First-principles data

solid Cu(C7H10F6NO2)2 (C7H10F6NO2 has SMILES COCCNCC([O-])(C(F)(F)F)C(F)(F)F), molecular crystal, sp. gr. P$\bar{1}$, Z(primitive) = 3 by rev-vdW-DF2 (remark: this method missed its lab check on differences between like compounds; melting and decomposition are ignored; this method overstates metal-organics' vapor pressures, on average over tenfold; this functional's sublimation energies depend on the pseudopotentials) => common logarithm of the equilibrium vapor pressure in Pa at 25 °C -8.1, common logarithm of the equilibrium vapor pressure in Pa at 150 °C -0.1, common logarithm of the equilibrium vapor pressure in Pa at 200 °C 1.9, common logarithm of the equilibrium vapor pressure in Pa at 250 °C 3.5, T$_{subl}$ at p$_{sat}$ = 1 Torr 479 K
solid Cu(C7H11N2)2 (C7H11N2 has SMILES CC([NH-])=CC1=NCCC1), molecular crystal, sp. gr. P$\bar{1}$, Z(primitive) = 2 by PBE0-D4//rev-vdW-DF2 (remark: the same calculation in rev-vdW-DF2 missed its lab check on differences between like compounds; melting and decomposition are ignored; this method overstates metal-organics' vapor pressures, on average over tenfold) => common logarithm of the equilibrium vapor pressure in Pa at 25 °C -3.4, common logarithm of the equilibrium vapor pressure in Pa at 125 °C 2.1, common logarithm of the equilibrium vapor pressure in Pa at 175 °C 3.9, common logarithm of the equilibrium vapor pressure in Pa at 225 °C 5.3, T$_{subl}$ at p$_{sat}$ = 1 Torr 400 K
solid Hf(C8H13O3)4 (C8H13O3 has SMILES CC([O-])=CC(=O)OC(C)(C)C), molecular crystal, space group I41/a, Z = 2 in the primitive cell, hypothetical structure based on the Zr analogue by rev-vdW-DF2 (remark: this method missed its lab check on differences between like compounds; melting and decomposition are ignored; this method overstates metal-organics' vapor pressures, on average over tenfold; a very soft mode may overstate the entropy and pressure; this functional's sublimation energies depend on the pseudopotentials) => common logarithm of the equilibrium vapor pressure in Pa at 25 °C -12.0, common logarithm of the equilibrium vapor pressure in Pa at 200 °C 0.4, common logarithm of the equilibrium vapor pressure in Pa at 250 °C 2.4, common logarithm of the equilibrium vapor pressure in Pa at 300 °C 4.1, T$_{subl}$ at p$_{sat}$ = 1 Torr 515 K
solid Si2Br6, molecular crystal, space group C2/m, 1 formula unit per primitive cell by PBE0-D4//rev-vdW-DF2 (remark: the same calculation in rev-vdW-DF2 missed its lab check on differences between like compounds; melting and decomposition are ignored) => common logarithm of the equilibrium vapor pressure in Pa at 25 °C -1.3, common logarithm of the equilibrium vapor pressure in Pa at 75 °C 1.0, common logarithm of the equilibrium vapor pressure in Pa at 125 °C 2.6, T$_{subl}$ at p$_{sat}$ = 1 Torr 381 K
solid In(Me)3, molecular crystal, space group R3 by rev-vdW-DF2 (remark: this method missed its lab check on differences between like compounds; melting and decomposition are ignored; this method overstates metal-organics' vapor pressures, on average over tenfold; a very soft mode may overstate the entropy and pressure; this functional's sublimation energies depend on the pseudopotentials) => common logarithm of the equilibrium vapor pressure in Pa at -75 °C -0.7, common logarithm of the equilibrium vapor pressure in Pa at -25 °C 2.4, common logarithm of the equilibrium vapor pressure in Pa at 25 °C 4.4, T$_{subl}$ at p$_{sat}$ = 1 Torr 242 K
W(C$_2$HF$_6$P)(CO)$_5$ crystal (C$_2$HF$_6$P: SMILES FC(F)(F)PC(F)(F)F), molecular crystal, sp. gr. P$\bar{1}$, Z(primitive) = 2 by r²SCAN-D4//rev-vdW-DF2 (remark: the same calculation in rev-vdW-DF2 missed its lab check on differences between like compounds; melting and decomposition are ignored; this method overstates metal-organics' vapor pressures, on average over tenfold; a very soft mode may overstate the entropy and pressure) => common logarithm of the equilibrium vapor pressure in Pa at -50 °C -1.6, common logarithm of the equilibrium vapor pressure in Pa at 0 °C 2.0, common logarithm of the equilibrium vapor pressure in Pa at 25 °C 3.3, common logarithm of the equilibrium vapor pressure in Pa at 50 °C 4.5, T$_{subl}$ at p$_{sat}$ = 1 Torr 275 K
solid W(C8H10)(CO)3 (C8H10 has SMILES Cc1cccc(C)c1), molecular crystal, space group P21/m, Z = 2 in the primitive cell, hypothetical structure based on the Cr analogue by r²SCAN-D4//rev-vdW-DF2 (remark: the same calculation in rev-vdW-DF2 missed its lab check on differences between like compounds; melting and decomposition are ignored; this method overstates metal-organics' vapor pressures, on average over tenfold) => common logarithm of the equilibrium vapor pressure in Pa at 25 °C -2.2, common logarithm of the equilibrium vapor pressure in Pa at 100 °C 1.4, common logarithm of the equilibrium vapor pressure in Pa at 150 °C 3.1, common logarithm of the equilibrium vapor pressure in Pa at 200 °C 4.4, T$_{subl}$ at p$_{sat}$ = 1 Torr 392 K
solid Al(thf)Br3, molecular crystal, space group P21, an ordered model of a disordered crystal by r²SCAN-D4//rev-vdW-DF2 (remark: the same calculation in rev-vdW-DF2 missed its lab check on differences between like compounds; melting and decomposition are ignored; this method overstates metal-organics' vapor pressures, on average over tenfold) => common logarithm of the equilibrium vapor pressure in Pa at 25 °C -0.7, common logarithm of the equilibrium vapor pressure in Pa at 75 °C 1.6, common logarithm of the equilibrium vapor pressure in Pa at 125 °C 3.3, common logarithm of the equilibrium vapor pressure in Pa at 175 °C 4.6, T$_{subl}$ at p$_{sat}$ = 1 Torr 362 K
Sn(C$_{14}$H$_{22}$N$_2$) in the solid state, molecular crystal, space group Cmcm, 2 formula units per primitive cell by r²SCAN-D4//rev-vdW-DF2 (remark: the same calculation in rev-vdW-DF2 missed its lab check on differences between like compounds; melting and decomposition are ignored; this method overstates metal-organics' vapor pressures, on average over tenfold) => common logarithm of the equilibrium vapor pressure in Pa at 25 °C -2.7, common logarithm of the equilibrium vapor pressure in Pa at 100 °C 1.0, common logarithm of the equilibrium vapor pressure in Pa at 150 °C 2.7, common logarithm of the equilibrium vapor pressure in Pa at 200 °C 4.0, T$_{subl}$ at p$_{sat}$ = 1 Torr 406 K
solid Fe2(CO)6(S2), molecular crystal, space group P-1, 2 formula units per primitive cell by r²SCAN-D4//rev-vdW-DF2 (remark: the same calculation in rev-vdW-DF2 missed its lab check on differences between like compounds; melting and decomposition are ignored; this method overstates metal-organics' vapor pressures, on average over tenfold) => common logarithm of the equilibrium vapor pressure in Pa at -25 °C -1.1, common logarithm of the equilibrium vapor pressure in Pa at 25 °C 1.8, common logarithm of the equilibrium vapor pressure in Pa at 75 °C 3.8, T$_{subl}$ at p$_{sat}$ = 1 Torr 305 K
ZrBr$_4$ in the solid state, molecular crystal, space group Pa-3, 8 formula units per primitive cell, hypothetical packing copied from the Ti analogue by r²SCAN+rVV10//rev-vdW-DF2 (remark: the same calculation in rev-vdW-DF2 missed its lab check on differences between like compounds; melting and decomposition are ignored; may be wrong, to judge by measurements; the real compound may be bridged, and far less volatile) => common logarithm of the equilibrium vapor pressure in Pa at -50 °C -0.1, common logarithm of the equilibrium vapor pressure in Pa at 0 °C 2.4, common logarithm of the equilibrium vapor pressure in Pa at 25 °C 3.3, common logarithm of the equilibrium vapor pressure in Pa at 50 °C 4.1, T$_{subl}$ at p$_{sat}$ = 1 Torr 267 K
solid Sn(dmae)2, molecular crystal, space group Aea2, 2 formula units per primitive cell by PBE0-D4//rev-vdW-DF2 (remark: the same calculation in rev-vdW-DF2 missed its lab check on differences between like compounds; melting and decomposition are ignored; this method overstates metal-organics' vapor pressures, on average over tenfold) => common logarithm of the equilibrium vapor pressure in Pa at 25 °C 0.6, common logarithm of the equilibrium vapor pressure in Pa at 50 °C 1.7, common logarithm of the equilibrium vapor pressure in Pa at 100 °C 3.5, common logarithm of the equilibrium vapor pressure in Pa at 150 °C 4.8, T$_{subl}$ at p$_{sat}$ = 1 Torr 334 K
Co(C5H7O2)3(cr), molecular crystal, sp. gr. P21/c, Z(primitive) = 4 by PBE0-D4//rev-vdW-DF2 (remark: the same calculation in rev-vdW-DF2 missed its lab check on differences between like compounds; melting and decomposition are ignored; this method overstates metal-organics' vapor pressures, on average over tenfold) => common logarithm of the equilibrium vapor pressure in Pa at 25 °C -2.3, common logarithm of the equilibrium vapor pressure in Pa at 100 °C 2.1, common logarithm of the equilibrium vapor pressure in Pa at 150 °C 4.1, common logarithm of the equilibrium vapor pressure in Pa at 200 °C 5.6, T$_{subl}$ at p$_{sat}$ = 1 Torr 375 K
solid Zr2(NMe2)8, molecular crystal, space group C2/c, Z = 2 in the primitive cell, hypothetical structure based on the Hf analogue by rev-vdW-DF2 (remark: this method missed its lab check on differences between like compounds; melting and decomposition are ignored; this method overstates metal-organics' vapor pressures, on average over tenfold; a very soft mode may overstate the entropy and pressure; this functional's sublimation energies depend on the pseudopotentials) => common logarithm of the equilibrium vapor pressure in Pa at -25 °C -1.0, common logarithm of the equilibrium vapor pressure in Pa at 25 °C 2.6, common logarithm of the equilibrium vapor pressure in Pa at 75 °C 5.1, T$_{subl}$ at p$_{sat}$ = 1 Torr 290 K
solid Zr(C8H16NO)4 (C8H16NO has SMILES CC(C)N=C([O-])C(C)(C)C), molecular crystal, space group Cc, 2 formula units per primitive cell by r²SCAN+rVV10//rev-vdW-DF2 (remark: the same calculation in rev-vdW-DF2 missed its lab check on differences between like compounds; melting and decomposition are ignored) => common logarithm of the equilibrium vapor pressure in Pa at 25 °C -10.2, common logarithm of the equilibrium vapor pressure in Pa at 200 °C 0.4, common logarithm of the equilibrium vapor pressure in Pa at 250 °C 2.1, common logarithm of the equilibrium vapor pressure in Pa at 300 °C 3.4, T$_{subl}$ at p$_{sat}$ = 1 Torr 526 K
Al(NH$_3$)Cl$_3$ in the solid state, molecular solid, Pbca (No. 61), 8 formula units per unit cell by PBE0-D4//rev-vdW-DF2 (remark: the same calculation in rev-vdW-DF2 missed its lab check on differences between like compounds; melting and decomposition are ignored) => common logarithm of the equilibrium vapor pressure in Pa at 25 °C -4.1, common logarithm of the equilibrium vapor pressure in Pa at 125 °C 0.6, common logarithm of the equilibrium vapor pressure in Pa at 175 °C 2.1, common logarithm of the equilibrium vapor pressure in Pa at 225 °C 3.3, T$_{subl}$ at p$_{sat}$ = 1 Torr 449 K
solid Al(C2H6Se)Cl3 (C2H6Se has SMILES C[Se]C), molecular crystal, space group Pbcm, 4 formula units per primitive cell by PBE0-D4//rev-vdW-DF2 (remark: the same calculation in rev-vdW-DF2 missed its lab check on differences between like compounds; melting and decomposition are ignored; this method overstates metal-organics' vapor pressures, on average over tenfold) => common logarithm of the equilibrium vapor pressure in Pa at 25 °C 0.2, common logarithm of the equilibrium vapor pressure in Pa at 75 °C 2.4, common logarithm of the equilibrium vapor pressure in Pa at 125 °C 4.1, T$_{subl}$ at p$_{sat}$ = 1 Torr 340 K
Al(C$_7$H$_{13}$N)Cl$_2$H crystal (C$_7$H$_{13}$N: SMILES C$_1$CN$_2$CCC$_1$CC$_2$), molecular crystal, space group P21/c, hypothetical packing copied from the Ga analogue by rev-vdW-DF2 (remark: this method missed its lab check on differences between like compounds; melting and decomposition are ignored; this method overstates metal-organics' vapor pressures, on average over tenfold; this functional's sublimation energies depend on the pseudopotentials) => common logarithm of the equilibrium vapor pressure in Pa at 25 °C -3.6, common logarithm of the equilibrium vapor pressure in Pa at 100 °C 0.1, common logarithm of the equilibrium vapor pressure in Pa at 150 °C 1.9, common logarithm of the equilibrium vapor pressure in Pa at 200 °C 3.2, T$_{subl}$ at p$_{sat}$ = 1 Torr 431 K
solid Hf(C11H19O2)4 (C11H19O2 has SMILES CC(C)C(=O)C=C([O-])CC(C)(C)C), molecular crystal, space group C2/c, 2 formula units per primitive cell by r²SCAN+rVV10//rev-vdW-DF2 (remark: the same calculation in rev-vdW-DF2 missed its lab check on differences between like compounds; melting and decomposition are ignored; a very soft mode may overstate the entropy and pressure) => common logarithm of the equilibrium vapor pressure in Pa at 25 °C -13.6, common logarithm of the equilibrium vapor pressure in Pa at 200 °C -0.4, common logarithm of the equilibrium vapor pressure in Pa at 250 °C 1.7, common logarithm of the equilibrium vapor pressure in Pa at 300 °C 3.4, T$_{subl}$ at p$_{sat}$ = 1 Torr 534 K
solid Co(cod)(C5H5), molecular crystal, sp. gr. P21/c, Z(primitive) = 4 by PBE0-D4//rev-vdW-DF2 (remark: the same calculation in rev-vdW-DF2 missed its lab check on differences between like compounds; melting and decomposition are ignored; this method overstates metal-organics' vapor pressures, on average over tenfold; a very soft mode may overstate the entropy and pressure) => common logarithm of the equilibrium vapor pressure in Pa at 25 °C 1.2, common logarithm of the equilibrium vapor pressure in Pa at 50 °C 2.4, common logarithm of the equilibrium vapor pressure in Pa at 100 °C 4.2, common logarithm of the equilibrium vapor pressure in Pa at 150 °C 5.5, T$_{subl}$ at p$_{sat}$ = 1 Torr 318 K
Cu(OAc) in the solid state, chain compound of P21/m symmetry, 4 formula units per primitive unit cell by PBE0-D4//rev-vdW-DF2 (remark: the same calculation in rev-vdW-DF2 missed its lab check on differences between like compounds; melting and decomposition are ignored; this method overstates metal-organics' vapor pressures, on average over tenfold; a free molecule has an imaginary mode) => common logarithm of the equilibrium vapor pressure in Pa at 25 °C -7.5, common logarithm of the equilibrium vapor pressure in Pa at 150 °C -0.7, common logarithm of the equilibrium vapor pressure in Pa at 200 °C 1.0, common logarithm of the equilibrium vapor pressure in Pa at 250 °C 2.3, T$_{subl}$ at p$_{sat}$ = 1 Torr 516 K
solid Ga(BH4)(Me)2, molecular crystal, space group P212121, 4 formula units per primitive cell by r²SCAN+rVV10//rev-vdW-DF2 (remark: the same calculation in rev-vdW-DF2 missed its lab check on differences between like compounds; melting and decomposition are ignored) => common logarithm of the equilibrium vapor pressure in Pa at -75 °C -1.1, common logarithm of the equilibrium vapor pressure in Pa at -25 °C 2.1, common logarithm of the equilibrium vapor pressure in Pa at 25 °C 4.3, T$_{subl}$ at p$_{sat}$ = 1 Torr 248 K
solid Ru(C5H4F)2 (C5H4F has SMILES Fc1cc[cH-]c1), molecular crystal, space group P21/c, Z = 4 in the primitive cell, hypothetical structure based on the Fe analogue by rev-vdW-DF2 (remark: this method missed its lab check on differences between like compounds; melting and decomposition are ignored; this method overstates metal-organics' vapor pressures, on average over tenfold; this functional's sublimation energies depend on the pseudopotentials) => common logarithm of the equilibrium vapor pressure in Pa at 25 °C -0.2, common logarithm of the equilibrium vapor pressure in Pa at 75 °C 2.1, common logarithm of the equilibrium vapor pressure in Pa at 125 °C 3.8, T$_{subl}$ at p$_{sat}$ = 1 Torr 348 K
solid Cu(C7H10)(tfac) (C7H10 has SMILES C=C(C)C#CCC), molecular crystal, sp. gr. P$\bar{1}$, Z(primitive) = 2 by r²SCAN+rVV10//rev-vdW-DF2 (remark: the same calculation in rev-vdW-DF2 missed its lab check on differences between like compounds; melting and decomposition are ignored) => common logarithm of the equilibrium vapor pressure in Pa at 25 °C -4.2, common logarithm of the equilibrium vapor pressure in Pa at 50 °C -2.4, common logarithm of the equilibrium vapor pressure in Pa at 100 °C 0.3, common logarithm of the equilibrium vapor pressure in Pa at 150 °C 2.4, T$_{subl}$ at p$_{sat}$ = 1 Torr 417 K
solid Ga(C2H6Se)Cl3 (C2H6Se has SMILES C[Se]C), molecular crystal, space group Pbcm, 4 formula units per primitive cell by rev-vdW-DF2 (remark: this method missed its lab check on differences between like compounds; melting and decomposition are ignored; this method overstates metal-organics' vapor pressures, on average over tenfold; this functional's sublimation energies depend on the pseudopotentials) => common logarithm of the equilibrium vapor pressure in Pa at 25 °C -1.3, common logarithm of the equilibrium vapor pressure in Pa at 50 °C 0.1, common logarithm of the equilibrium vapor pressure in Pa at 100 °C 2.2, common logarithm of the equilibrium vapor pressure in Pa at 150 °C 3.7, T$_{subl}$ at p$_{sat}$ = 1 Torr 372 K
solid Ir(C6H10)(C5H5) (C6H10 has SMILES C=C(C)C(=C)C), molecular crystal, space group P21/c, Z = 4 in the primitive cell, hypothetical structure based on the Co analogue by r²SCAN-D4//rev-vdW-DF2 (remark: the same calculation in rev-vdW-DF2 missed its lab check on differences between like compounds; melting and decomposition are ignored; this method overstates metal-organics' vapor pressures, on average over tenfold) => common logarithm of the equilibrium vapor pressure in Pa at 25 °C 1.3, common logarithm of the equilibrium vapor pressure in Pa at 75 °C 3.3, common logarithm of the equilibrium vapor pressure in Pa at 125 °C 4.8, T$_{subl}$ at p$_{sat}$ = 1 Torr 317 K
solid Al2(NHtBu)2Cl4, molecular crystal, space group P21/c, Z = 2 in the primitive cell, hypothetical structure based on the Ga analogue by rev-vdW-DF2 (remark: this method missed its lab check on differences between like compounds; melting and decomposition are ignored; this method overstates metal-organics' vapor pressures, on average over tenfold; a very soft mode may overstate the entropy and pressure; this functional's sublimation energies depend on the pseudopotentials) => common logarithm of the equilibrium vapor pressure in Pa at 25 °C -3.7, common logarithm of the equilibrium vapor pressure in Pa at 100 °C 0.4, common logarithm of the equilibrium vapor pressure in Pa at 150 °C 2.3, common logarithm of the equilibrium vapor pressure in Pa at 200 °C 3.8, T$_{subl}$ at p$_{sat}$ = 1 Torr 418 K
BiCl$_3$ in the solid state, molecular crystal, space group Pnma by PBE0-D4//rev-vdW-DF2 (remark: the same calculation in rev-vdW-DF2 missed its lab check on differences between like compounds; melting and decomposition are ignored; the crystal's bond lengths may be wrong, to judge by measurements; the molecule's bonding changes as it leaves the crystal) => common logarithm of the equilibrium vapor pressure in Pa at 25 °C -7.0, common logarithm of the equilibrium vapor pressure in Pa at 175 °C 0.3, common logarithm of the equilibrium vapor pressure in Pa at 225 °C 1.7, common logarithm of the equilibrium vapor pressure in Pa at 275 °C 2.8, T$_{subl}$ at p$_{sat}$ = 1 Torr 517 K
Nb$_2$Cl$_{10}$ in the solid state, molecular crystal, sp. gr. C2/m, Z(primitive) = 3 by r²SCAN+rVV10//rev-vdW-DF2 (remark: the same calculation in rev-vdW-DF2 missed its lab check on differences between like compounds; melting and decomposition are ignored) => common logarithm of the equilibrium vapor pressure in Pa at 0 °C -1.2, common logarithm of the equilibrium vapor pressure in Pa at 25 °C 0.2, common logarithm of the equilibrium vapor pressure in Pa at 50 °C 1.3, common logarithm of the equilibrium vapor pressure in Pa at 100 °C 3.1, T$_{subl}$ at p$_{sat}$ = 1 Torr 344 K
BCl$_3$ in the solid state, molecular crystal, sp. gr. P63/m, Z(primitive) = 2 by r²SCAN+rVV10//rev-vdW-DF2 (remark: the same calculation in rev-vdW-DF2 missed its lab check on differences between like compounds; melting and decomposition are ignored) => common logarithm of the equilibrium vapor pressure in Pa at -150 °C -3.3, common logarithm of the equilibrium vapor pressure in Pa at -100 °C 1.5, common logarithm of the equilibrium vapor pressure in Pa at -50 °C 4.1, common logarithm of the equilibrium vapor pressure in Pa at 25 °C 6.3, T$_{subl}$ at p$_{sat}$ = 1 Torr 183 K
solid B3N3H6 (SMILES B1NBNBN1), molecular solid, SG P43212, 4 f.u./primitive cell by r²SCAN-D4//rev-vdW-DF2 (remark: the same calculation in rev-vdW-DF2 missed its lab check on differences between like compounds; melting and decomposition are ignored) => common logarithm of the equilibrium vapor pressure in Pa at -100 °C -1.2, common logarithm of the equilibrium vapor pressure in Pa at -50 °C 2.1, common logarithm of the equilibrium vapor pressure in Pa at 0 °C 4.2, common logarithm of the equilibrium vapor pressure in Pa at 25 °C 4.9, T$_{subl}$ at p$_{sat}$ = 1 Torr 223 K
solid Ga2(dmae)2Cl4, molecular crystal, sp. gr. P21/c, Z(primitive) = 2 by rev-vdW-DF2 (remark: this method missed its lab check on differences between like compounds; melting and decomposition are ignored; this method overstates metal-organics' vapor pressures, on average over tenfold; this functional's sublimation energies depend on the pseudopotentials) => common logarithm of the equilibrium vapor pressure in Pa at 25 °C -7.3, common logarithm of the equilibrium vapor pressure in Pa at 175 °C 0.5, common logarithm of the equilibrium vapor pressure in Pa at 225 °C 2.1, common logarithm of the equilibrium vapor pressure in Pa at 275 °C 3.3, T$_{subl}$ at p$_{sat}$ = 1 Torr 499 K